When the manganese interstitial (Mn<sub>i</sub>) in BiSbTe<sub>3</sub> (space group P2/m, monoclinic) (ordered alloy, chemical potentials referenced to the elemental phases) is calculated with rev-vdW-DF2 with HSE06 band edges (remark: an unsure finite-size correction; a lower state may be missing; not checked against measurements), the midgap formation energy is 0.56 eV and the stable charge state q at midgap E<sub>F</sub> is 2 e.
We ran ωB97M-V//r2SCAN+rVV10 on the reaction Al(tfac)2* + F* → Al vacancy + AlF(tfac)2(g) (tfac = trifluoroacetylacetonate) at a top Al atom (originally bonded to 5 F) on α-AlF3(01-12) at its fivefold site (1.92 nm² cell) (remark: not checked against measurements; a state may be metastable) and found that its desorption energy of the etching product is 5.20 eV.
We ran r2SCAN+rVV10 on a surface Mo atom (bonded to 10 Mo, and to Si and I of the adsorbate; 0.1 Å above the adsorbate-free surface's top heavy atom; one of 3 alike) beside reacted SiI4 (split into Si (on Mo) and 4 × I (on Mo)) on bare Mo(110) (coverage 0.89 per nm²) (remark: other products may be lower) and found that its Mo-Mo bond length (min) is 2.69 angstrom, its maximum bond distance r<sub>max</sub>(Mo–Mo) is 3.25 angstrom, its distance from surface Mo to the bonded Si atom of the adsorbate is 2.47 angstrom and its distance from surface Mo to the bonded I atom of the adsorbate is 2.94 angstrom.
When the reaction O-H* + ZrBr4 → O-ZrBr3* + HBr (first ligand exchange) on hydroxylated monoclinic HfO2(-111), with 2.3 terminal OH and 2.3 bridging OH per nm² (1.31 nm² cell) is calculated with RPBE//r2SCAN+rVV10 (remark: not checked against measurements; other bonds change too), the E<sub>rxn</sub> (non-interacting reactants to non-interacting products) is -0.10 eV, the energy change on going from infinitely separated reactants to surface-bound products, before any desorb is -0.05 eV and the desorption energy E<sub>des</sub> of the gaseous product is -0.06 eV.
We ran DFT (PBEsol) on the chromium interstitial (Cr<sub>i</sub>) in anatase titanium dioxide (space group I4<sub>1</sub>/amd, tetragonal) (ground-state configuration along the migration path) (remark: a rival form or path lies close; the supercell may bias an open shell's anisotropy; not checked against measurements) and found that its lowest principal value of the defect elastic dipole, q = +3, Fermi energy at the valence-band maximum (expansion positive) is 10.8 eV, its median eigenvalue of P<sub>ij</sub> for q = +3 and E<sub>F</sub> = E<sub>v</sub> (positive = lattice expansion) is 16.4 eV and its maximum eigenvalue of the elastic dipole tensor P<sub>ij</sub> for q = +3 and E<sub>F</sub> = E<sub>VBM</sub> (positive = expansive) is 16.4 eV.
We ran r2SCAN ΔSCF on r2SCAN+rVV10 geometries on a surface O atom (bonded to 4 Zn; 1.7 Å below the adsorbate-free surface's top heavy atom) beside reacted hexafluoroacetylacetone (enol) (split into C5HF6O2 (on Zn) and H (on O)) on fluorinated hexagonal (wurtzite) ZnO(10-10) with a surface F density of 11.9 nm⁻² (adsorbed at a surface density of 0.75 × 10¹⁴ per cm²) (remark: its lab check passed, but had no case like this; the surface is metastable, as it has a lower form; other products may be lower) and found that its O 1s binding energy (referenced to the vacuum level of the adsorbate-free surface, calibrated to one measured line) is 536.94 eV, its O 1s binding energy shift relative to the substrate peak is -0.23 eV, its initial-state O 1s chemical shift referenced to the substrate signal is -0.45 eV and its relaxation contribution to the O 1s chemical shift with respect to the substrate peak is 0.22 eV.
When the band of the antisymmetric Al-O stretch of OH bonded to three Al (mixed with the skeletal bend at Al bonded to six O; one mode per cell) at the reacting site after the step O-SiMe3* + AlMe3 → O-AlMe2* + SiMe4 (earlier: SiMe3(NMe2) binds at O-H and loses NMe2 as HNMe2) on (0001)-oriented α-Al<sub>2</sub>O<sub>3</sub> with a hydroxylated surface (15.3 bridging OH sites/nm²) (cell area 1.4 nm²) is calculated with r2SCAN+rVV10 (remark: such values missed their lab check in r2SCAN+rVV10; the product may have lower forms; less sure, as it couples to atoms that were held), the harmonic vibrational frequency is 641 cm^-1.
When an O atom (bonded to 3 In; 3.13 Å from the defect) at an O vacancy holding one H (charge -1; as H on metal; the missing O was bonded to 4 In; nearest metals In at 1.6 Å, In at 2.0 Å, In at 2.3 Å, In at 2.7 Å and In at 3.8 Å) in amorphous In-Ga-Zn-O (In:Ga:Zn = 4:1:1) is calculated with r2SCAN meta-GGA (remark: such values missed their lab check; a learned potential made the glass; it may ionize in a larger cell; metals trap two of the electrons, and in HSE06 such forms are almost never as stable as charge +1), the NQCC C_Q for ¹⁷O is 5.01 MHz and the η (EFG) is 0.31.
When the reaction In-O + H2 → In-H + H-O of one molecule with one In-O bond in In<sub>2</sub>O<sub>3</sub> (amorphous) (at one 2.23 Å bond picked as typical, with the attacked In bonded to 6 O, and the leaving O to 4 In at angles of 101°, 103° and 114° to the bond, with the molecule beside it, before it reacts) is calculated with r2SCAN+rVV10 (remark: a learned potential made the glass; other bonds change too), the distance between the attacked In and the leaving O is 2.30 angstrom, the separation between the In under attack and the incoming molecule's attacking H is 2.55 angstrom, the distance d(H–H) between the molecule's attacking atom and the atom being transferred is 0.76 angstrom and the O···H distance (leaving atom to transferred atom) is 1.92 angstrom.
When the gas-phase oxidative addition CuCp + SiH2Cl2 → CuH(SiHCl2)Cp is calculated with PBE0-D3(BJ)//ωB97X-D3(BJ) (remark: the same calculation in ωB97M-V missed its lab check on activation energies; part of the path wasn't followed, so the barrier may be higher), the transition-state enthalpy at 298 K relative to the separated reactants, triplet path is 138.1 kJ mol⁻¹.
When an N atom (bonded to 2 H and C, and to Cu of the surface) of intact adsorbed tBuNH2 on bare Cu(111) (coverage 1.14 per nm²) is calculated with r2SCAN+rVV10, the bond distance R(N–H) is 1.02 angstrom, the bond distance R(N–C) is 1.50 angstrom, the d(N–Cu_surf) is 2.10 angstrom and the height above the topmost non-hydrogen atom of the adsorbate-free surface is 2.3 angstrom.
When an O atom (bonded to 1 Ga and 3 Zn; 3.54 Å from the defect) at an O vacancy holding two H (charge +2; as one H on metal and a hydroxyl; the missing O was bonded to 1 Ga and 3 Zn; nearest metals Ga at 1.7 Å, Zn at 2.3 Å, Zn at 2.8 Å, Zn at 3.0 Å and Zn at 3.4 Å) in amorphous Ga-Zn oxide (Ga:Zn = 1:2) is calculated with HSE06 on r2SCAN geometries (remark: such values missed their lab check; a learned potential made the glass), the NQCC C_Q for ¹⁷O is -3.06 MHz.
When initially bare Cu2O(111), after adsorbing 0.8 HBr per nm² (1.24 nm² cell) is calculated with HSE06//r2SCAN+rVV10 (remark: a rebuilt layer, which a real surface needn't reach), the E<sub>VBM</sub> − E<sub>vac</sub> for the upper half of the slab is -5.58 eV and the CBM of the slab's upper half vs. vacuum is -4.98 eV.
We ran HSE06 hybrid DFT on a lanthanum-on-molybdenum substitution (La<sub>Mo</sub>) in rhombohedral molybdenum disulfide (remark: may be too deep; less sure for a partly filled d or f shell; a charge may not be stable; not checked against measurements) and found that its charge-state transition level (2-/3-) under the CBM is 0.24 eV.
When the gas-phase ligand exchange Al(N(CH3)2)3 + Si2H6 → AlH(N(CH3)2)2 + CH3N(CH3)SiH2SiH3 is calculated with ωB97X-D3(BJ), the entropy of activation at 298 K and 1 bar (singlet pathway, from separated reactants) is -179.8 J/(mol K) and the change in zero-point energy on going from the free reactants to the singlet transition state is 9.4 kJ mol⁻¹.
When the aqueous-phase hydrolysis of the Y-O linkage by water in the Y(OH)<sub>2</sub>(H<sub>2</sub>O)-OY(OH)<sub>2</sub>(H<sub>2</sub>O) cluster representing Y<sub>2</sub>O<sub>3</sub> (hydrolysis in pure H₂O, 3 explicit waters in addition to the reactants) is calculated with PBE0-D3(BJ)/SMD//B3LYP-D4 (remark: this method missed its lab check; the metal has fewer neighbors than in many solids, so may react far more easily than its film; the metal may hold too few waters; ωB97M-V's barriers on metals are below measured ones; forms with a further bridge, which can be much lower, were left out), the Gibbs energy of activation at 25 °C taken as the largest increase from the reactants or any preceding minimum is 35.0 kJ mol⁻¹ and the log10 k (Eyring, per bond, k in s⁻¹, 25 °C, pure water) is 6.7.